Calculated properties

With r2SCAN shifted to the HSE06 gap, we obtain for monoclinic Sn2NaK3O6 [C2/m] an onset of direct absorption at 1 per μm of 4.61 eV, a calculated onset above band gap of 0.27 eV, an onset of direct absorption at 10 per μm of 5.09 eV, a direct absorption at 589 nm of 0.00 per μm and an efficiency of an ideal solar cell 0.5 μm thick by direct absorption of 0.0 %.
With r2SCAN shifted to the HSE06 gap, we obtain for monoclinic Li2ThAs2O8 [P21/c] a refractive index at long wavelengths of 1.76, an electronic permittivity of 3.09, a refractive index at 589 nm of 1.78, a birefringence at long wavelengths of 0.043, a birefringence at 589 nm of 0.044 and a Abbe number of 52.
With r2SCAN meta-GGA, we obtain for rhombohedral Pt7SrBa2B2 [R-3m] a unscreened plasma energy of free electrons of 2.91 eV, a least unscreened plasma energy over polarisations of 2.16 eV, a lowest plasmon of 23.40 eV, a plasmonic quality −ε1/ε2 at 633 nm of 0.18, a sunlight absorbed by an opaque piece of 44 % and a daylight through a 10 nm film of 30 %.
Calculations on hexagonal AlMgLa3S7 [P63] with r2SCAN meta-GGA yield a quadrupole coupling size (Mg) of 0.428 MHz, a highest NQR line (Mg) of 0.128 MHz, a field gradient Vzz (Al) of -0.42 ×10²¹ V/m², a field gradient's asymmetry (Al) of 0.00, a quadrupole coupling size (Al) of 1.50 MHz and a highest NQR line (Al) of 0.449 MHz.